Computed values

Pt₃Sc₃Si₂ (Cmcm)
functional: r2SCAN meta-GGA
bulk modulus B: 144 GPa

RhSbTe2S (Pnma)
functional: HSE06 hybrid DFT
calculated E_gap: 0.25 eV

VCu₄O₄ (C2/m)
functional: r²SCAN+U
atomic volume: 11.1 Å3/atom

GaTi₅BaN₂ (Cmcm)
functional: r2SCAN meta-GGA
formation enthalpy: -1.05 eV/atom

ReTi₂Al₃La₃Sr₃O₁₈ (P1)
functional: HSE06 hybrid DFT
formation enthalpy: -3.16 eV/atom

GaHoBr₆ (P1̄)
functional: r²SCAN+rVV10
energy above the convex hull of competing phases: 12 meV atom⁻¹

BiCuSb₂ (P3̄)
functional: r²SCAN+rVV10
crystal density: 7.95 g/cm³
energy above the convex hull of competing phases: 90 meV atom⁻¹
cohesive energy per atom: 2.98 eV/atom
DOS at EF: 0.42 per eV per atom

RhGa₂CuS₅ (Cm)
functional: r²SCAN+rVV10
atomic volume: 19.0 Å3/atom